Calculated properties

| Compound | Symmetry | System | Functional | Remark | Result |
|---|---|---|---|---|---|
| the aqueous reaction S(O)2(OH)(OOH) + SiF2(OH)(CH2SiH3) → H2SO4 + SiF2(OH)(OCH2SiH3) | - | undissociated molecules at 1 mol/L in pure water, no explicit solvent | ωB97M-V/C-PCM//B3LYP-D4 | checked against only a few measurements | Gibbs free energy of reaction at 25 °C -319.6 kJ mol⁻¹ |
| beta-Ga2O3 | C2/m | Be on Ga's site next to C on O's site, charge 0, spin 1/2, on the Ga site with 4 O at a mean 1.84 Å and the O site with 3 Ga at a mean 1.87 Å, about C1 symmetry, nucleus: Ga with 4 O at 1.92 to 2.19 Å and 1 C at 1.99 Å, 1.99 Å from the atom with the most spin | r2SCAN on HSE06 geometries | this charge is never the stable one | CQ(⁶⁹Ga) -44.3 MHz; local spin population from Voronoi analysis 0.002 electrons |
| cleavage of the Si-C bond of SiF3-CH2OH by water in aqueous solution, with SiF3-CH2OH as a cluster model of a low-k film as made or after a plasma | - | microsolvated by 3 additional waters, in pure water, associative channel | r2SCAN-D4/SMD//B3LYP-D4 | this method missed its lab check | relative Gibbs energy of the pre-reactive complex (25 °C, separated reactants as zero) 12.1 kJ mol⁻¹; relative Gibbs energy of TS1 (Si-O bond forming and H transfer, 25 °C, separated reactants taken as zero) 45.9 kJ mol⁻¹; ΔGIM relative to the sum of the isolated reactants (adduct intermediate, T = 25 °C) -2.7 kJ mol⁻¹; relative Gibbs free energy of transition state 2 vs. separated reactants, Si–O bond forming, Si–C bond breaking and H transfer, at 25 °C 108.9 kJ mol⁻¹; G(product complex) − G(separated reactants) at 25 °C -106.1 kJ mol⁻¹ |
| atomic Co adsorbed on Al/Co-terminated CoAl(110) precovered with 6.6 Cl per nm² | - | slab area 0.91 × 10⁻¹⁴ cm² per cell | rev-vdW-DF2 | - | net Bader charge of the adsorbate -0.26 e; work function change upon adsorption, ΔΦ -0.02 eV; ω_max of the adsorbate (harmonic) 281 cm-1 |
| β-Si3N4(0001) covered with NH2 (6.0 nm⁻²) and NH (6.0 nm⁻²) | - | band of the rock of NH2 bonded to Si (mixed with the wag of NH2 bonded to Hf and Si; the higher in wavenumber of 2 such; 2 modes per cell) at the reacting site after the step N-H* + HfBr4 → N-HfBr3* + HBr, computational cell 1.5 nm² in area | r2SCAN+rVV10 | such values missed their lab check in r2SCAN+rVV10; the product may have lower forms | ν̃_harm of the band's lowest-wavenumber component 886 cm-1; ν̃_harm of the band's highest-wavenumber component 902 cm-1; harmonic frequency (E ⊥ surface) 902 cm-1; ν̃_harm for in-plane polarised light 894 cm-1 |
| sinoite (Si2N2O) | - | oxygen on the nitrogen site (O_N), M_tot = 1 μ_B at q = -2, M_tot = 0 μ_B at q = -3 | HSE06 hybrid DFT | one charge is never the lowest (negative U); such energies were too low in their lab check | Franck-Condon photoionization energy for electron release from charge -3 2.40 eV; vertical photoluminescence energy for hole capture at charge -3 4.19 eV |
| beta-SiC | - | copper substitutional on silicon (Cu_Si), 3C polytype, charge 0, spin 3/2, about Td symmetry, nucleus: Cu with 4 C at 2.01 Å, part of the defect and with the most spin | r2SCAN on HSE06 geometries | transition-metal guests' couplings missed their lab check; much of the isotropic part may be the PAW potential's error; the orbital term is left out, and may be large | A_iso(⁶³Cu) -135 MHz |
| gaseous GePhCl3 | - | name: trichloro(phenyl)germane | binary-encounter-Bethe (BEB) theory on Hartree-Fock orbitals with an ωB97M-V threshold | this method missed its lab check | maximum total electron-impact ionization cross section 23.3 Å² |
| HfN | Fm-3m, #225 | vacancy-mediated migration of indium, occupying the N lattice site, associated with a missing N atom | PBEsol on r2SCAN geometries | not checked against measurements; activation energies built on it missed their lab check | activation energy for migration in three dimensions 3.31 eV; E_saddle,max (solute hops) − E_min (solute–vacancy pair) 2.74 eV |
| a-In-Ga-O (cation ratio In:Ga = 1:5) | - | O atom (bonded to 3 Ga; 3.46 Å from the defect) at interstitial H (charge -1; as a hydroxyl; nearest metals Ga at 2.3 Å, Ga at 2.8 Å, Ga at 2.8 Å, Ga at 2.8 Å and Ga at 3.2 Å) | r2SCAN meta-GGA | such values missed their lab check; a learned potential made the glass; the structure isn't a minimum in HSE06; metals trap two of the electrons, and in HSE06 such forms are almost never as stable as charge +1 | ¹⁷O QCC (C_Q) 4.93 MHz; electric field gradient asymmetry parameter 0.47 |
| adsorbate-free Ir(111) | - | C atom (in C5H5Mg; bonded to H, 2 C and Mg; one of 5 alike) of reacted MgCp2 (split into C5H5Mg (on Ir) and C5H5 (on Ir)), coverage = 0.98/nm2 | RPBE ΔSCF on r2SCAN+rVV10 geometries | not checked against measurements; other products may be lower; a charge-transfer final state, so the main line may lie higher | core-level C 1s binding-energy shift (relative to C bonded to H, 2 C and Mg in gaseous MgCp2, after adding the adsorbate-free surface's work function) -0.45 eV |
| W(001)/orthorhombic Hf0.5Zr0.5O2/W(001) stack with 6.0 extra O atoms per nm² | - | O atom (bonded to 1 Si at 1.65 Å, 2 Hf at 2.35 to 2.54 Å and 1 Zr at 2.40 Å; bonded to the added Si; 4.1 Å into the orthorhombic Hf0.5Zr0.5O2 from the electrode's outer plane that the polarization points towards) at Si on Zr's site (3.5 Å into the orthorhombic Hf0.5Zr0.5O2 from the electrode's outer plane that the polarization points towards) in a stack | PBEsol ΔSCF on r2SCAN geometries | atoms' shifts narrowly missed their lab check; one small model of the interface; the stack has a lower, rebuilt form; atoms move off their sites | ΔEB(O 1s) relative to the same atom in the defect-free system 1.39 eV; initial-state O 1s binding energy shift relative to the same atom in the defect-free structure 0.85 eV; final-state component of the O 1s CLS vs. the same atom in the defect-free cell 0.54 eV |
| gas-phase protolysis MoHCp(CO)3 + HCl → MoHCl(CO)3 + CpH | - | - | r2SCAN-D4//ωB97X-D3(BJ) | the same calculation in ωB97M-V missed its lab check on activation energies | activation enthalpy ΔH‡ at 298 K for the singlet pathway from isolated reactants 124.0 kJ mol⁻¹ |
| ferroelectric orthorhombic HfO2 | - | pair made of an yttrium substitutional on hafnium and a zirconium substitutional on hafnium (Y_Hf–Zr_Hf), charge 0, spin 1/2, about C1 symmetry, nucleus: Hf with 7 O at 2.08 to 2.21 Å, 2.13 Å from the atom with the most spin | r2SCAN on HSE06 geometries | the electron may be partly the host's own; the isotropic part lacks core polarization | Hf-177 isotropic HFCC -16.3 MHz; ¹⁷⁷Hf anisotropic hyperfine parameter b (A∥ = a + 2b) -0.49 MHz |
| gaseous B(NH2)(NHtBu)2 | - | name: aminobis(tert-butylamino)borane | ωB97M-V//ωB97X-D3(BJ) | - | vertical ionisation energy (VIE) 7.97 eV |
| CH3CHCH2 on Al/Cu-terminated θ-CuAl2(101) | - | - | detailed balance with unit sticking on optB88-vdW//rev-vdW-DF2 | the same calculation in rev-vdW-DF2 missed its lab check on binding energies | log10 of the desorption rate constant in s⁻¹ at 200 °C 12.6; log10 of the desorption rate constant in s⁻¹ at 300 °C 13.4; log10 of the desorption rate constant in s⁻¹ at 400 °C 13.9 |
| Si | Fd-3m, #227 | Be interstitial at the 90° Shockley partial dislocation, Burgers vector 1/6⟨112⟩, line along ⟨110⟩, glide plane (111), core structure: glide set, with the double-period reconstruction, one defect per 15.4 Å of line | r2SCAN meta-GGA | this method missed its lab check | Eb to the dislocation (Eb > 0 attractive), EF − E_VBM = 0.07 eV 0.54 eV; Eb to the dislocation (Eb > 0 attractive), EF − E_VBM = 0.59 eV 0.78 eV |
| interstitial H near the interfaces of the HfO2/SiO2 stack on Si(110) | - | 1.8 Å into the amorphous SiO2 from interface 1, the upper (110) face of Si against SiO2, bonded to 1 O at charge +1, bonded to 1 Hf + 1 Si at charge -1 | HSE06 hybrid DFT | one site in one model; shallow levels aren't counted; its depth differs with its charge | equilibrium charge state at EF = E_VBM of Si 1 e; q(EF = EC), Si -1 e |
| hydroxylated α-cristobalite SiO2(101) with 4.9 single silanols per nm² | - | reaction O-Y(MeCp)2* + O3 → O-Y(MeCp)(MeCpO3)* (oxidant's insertion; following O-H* + Y(MeCp)3 → O-Y(MeCp)2* + MeCpH; the grafted Y is bonded to one O and one OH of the surface), slab model with a 1.63 nm² lateral cell | RPBE//r2SCAN+rVV10 | not checked against measurements; an electron probably moves on adsorption; its electronic state is in doubt; one determinant describes ozone poorly; the surface has already gained unpaired spins | energy barrier measured from the adsorbed state 0.42 eV |
| ordered Ga0.5Al0.5Sb | P-4m2, #115 | titanium substitutional on aluminum (Ti_Al), atomically ordered alloy | r2SCAN+rVV10 with HSE06 band edges | this method missed its lab check on levels | ZPL of the conduction-band-to-defect transition (initial charge state +1) 0.78 eV; relaxation energy for electron capture in charge state +1 0.07 eV; free-to-bound emission linewidth at room temperature (electron capture in charge state +1) 0.14 eV |
| a-ZnSnO3 | - | reaction Sn-O + H2 → Sn-H + H-O of one molecule with one Sn-O bond, at one 1.96 Å bond picked for a low product, with the attacked Sn bonded to 5 O, and the leaving O to 1 Sn and 2 Zn at angles of 110° and 112° to the bond, before the molecule comes | r2SCAN+rVV10 | a learned potential made the glass | partial charge of the attacked tin from Bader analysis 2.46 e; AIM charge on the departing oxygen atom -1.24 e |
| adsorbate-free Cu(100) | - | adsorbed product of the step H2 → H* + H* (H2 dissociates at a bond to H), coverage = 0.99/nm2 | r2SCAN on r2SCAN+rVV10 geometries | the product may have lower forms | surface work function in the presence of the adsorbate 4.61 eV |
| a-In-Ga-O (cation ratio In:Ga = 1:1) | - | O atom (bonded to 1 In and 2 Ga; 3.18 Å from the defect) at an O vacancy (charge 0; the missing O was bonded to 3 Ga; nearest metals Ga at 1.5 Å, Ga at 1.6 Å, Ga at 2.4 Å, In at 3.4 Å and Ga at 3.4 Å) | r2SCAN meta-GGA | such values missed their lab check; a learned potential made the glass | ¹⁷O QCC (C_Q) 4.07 MHz; electric field gradient asymmetry parameter 0.20 |
| a Ge vacancy with added 3 H near the interface of pseudomorphic Si0.5Ge0.5 on Si(001) | - | 3.5 Å into the Si0.5Ge0.5 from interface 1 | HSE06 hybrid DFT | one site in one model; not checked against measurements | energy released on binding 3 free H atoms at constant charge -1 8.22 eV; binding energy relative to 3 free H atoms (positive if bound), Fermi level at mid-gap of Si0.5Ge0.5 8.22 eV; Eb relative to 3 isolated H atoms (Eb > 0 if bound), EF at the conduction band minimum of Si0.5Ge0.5 7.90 eV |
| HO2⁻ cleavage of the Si–N bond in Si(NHSiH3)2(OH)–NHSiH3 (Si3N4 cluster model) in aqueous solution, without O–O bond scission | - | 3 extra explicit H2O, [etchant] = 1 M, associative pathway | ωB97M-V/SMD//B3LYP-D4 | this method missed its lab check; in ωB97M-V/SMD it lies below a neighboring minimum, so is no barrier from that side | G_rel of the 3rd TS (Si-N bond-breaking step, T = 25 °C, zero at isolated reactants) 27.2 kJ mol⁻¹ |
| HfSiO4 | I41/amd | P on Si's site next to a vacancy of Si, charge -3, atom: O with 1 P at 1.54 Å and 2 Hf at 2.19 to 2.40 Å, 1.5 Å from the defect | HSE06 ΔSCF on r2SCAN geometries | such values missed their lab check | EB(O 1s) − EB(O 1s, perfect crystal) 0.50 eV |
| wurtzite AlN | P63mc | Si on Al's site next to interstitial N, charge 0, Cs symmetry, atom: the defect's N, with 1 N, 1 Si and 3 Al as neighbours | r2SCAN meta-GGA | - | Einstein wavenumber ν̃_E in the stiffest direction with the remaining atoms held fixed 1030 cm-1; Einstein wavenumber along the intermediate principal axis (all other atoms fixed) 671 cm-1; Einstein-oscillator wavenumber ν̃_E for one atom vibrating along its axis of smallest force constant in an otherwise rigid lattice 327 cm-1 |
| adsorbate-free GaN(10-10) | - | ordered monolayer of the thiol C6HF5S (R-SH → RS* + H*, R = pentafluorophenyl, H* on a surface anion), areal density 2.43 nm⁻², 2-molecule supercell | rev-vdW-DF2 | this kind of calculation missed its lab check; such changes were mostly too negative | ΔΦ (vacuum level shift, no band bending) 0.40 eV |
| amorphous In-Zn oxide (In:Zn = 2:1) | - | O atom (bonded to 4 In; 3.41 Å from the defect) at an O vacancy with one H 4.4 Å away (charge -1; as H on metal; the missing O was bonded to 2 In and 2 Zn; the metals nearest to the vacant site are In at 1.8 Å, In at 2.0 Å, Zn at 2.2 Å, Zn at 3.2 Å and In at 3.5 Å) | r2SCAN meta-GGA | not checked against measurements; a learned potential made the glass; the structure isn't a minimum in HSE06; it may ionize in a larger cell; metals trap two of the electrons, and in HSE06 such forms are almost never as stable as charge +1; without the cell's charged background, about 0.2 eV higher per unit of positive charge; with the core hole its sign may differ | initial-state O 1s core-level binding energy shift relative to the O average in the defect-free film -0.06 eV; initial-state O 1s core-level binding energy shift relative to the same atom in the defect-free structure -0.03 eV |
| Al3Sc | Pm-3m, #221 | random distribution of Mg on the Al sublattice, Al-site fraction 16%, overall site fraction 12.0/100 | LDA on PBEsol geometries | - | electronic density of states at the Fermi energy, N(EF) 0.36 states/(eV atom) |
| IrAl | Pm-3m, #221 | vacancy-mediated migration of gold, occupying the Ir lattice site, associated with a missing Ir atom | RPBE on r2SCAN geometries | the same calculation in r2SCAN missed its lab check; an upper bound | activation energy of diffusion at a fixed vacancy concentration 4.11 eV |
| bilayer of a-Al2O3 on top of a-SiO2 | - | O vacancy with added 2 H (charge 0; 1.3 Å into the amorphous Al2O3 from the interface; nearest its centre are H at 0.8 Å, H at 1.2 Å and Al at 1.5 Å) in a stack | PBEsol on HSE06 geometries | atoms' shifts narrowly missed their lab check; one small model of the interface | initial-state O 1s BE with the defect minus that without it, for one atom 4.0 Å from the defect center -0.02 eV |